According to r²SCAN+rVV10, Ba4SnTeI2 [P2/m] has an interband contribution to ε2 at 0.5 eV of 3.9, an interband contribution to ε2 at 0.75 eV of 4.3, an interband contribution to ε2 at 1 eV of 5.1, an interband contribution to ε2 at 1.25 eV of 4.3, an interband contribution to ε2 at 1.5 eV of 4.1 and an interband contribution to ε2 at 2 eV of 4.3.
According to r2SCAN meta-GGA, ZrPtZn [Pnma] has an interband contribution to ε2 at 0.5 eV of 69, an interband contribution to ε2 at 0.75 eV of 65, an interband contribution to ε2 at 1 eV of 47, an interband contribution to ε2 at 1.25 eV of 35, an interband contribution to ε2 at 1.5 eV of 27 and an interband contribution to ε2 at 2 eV of 18.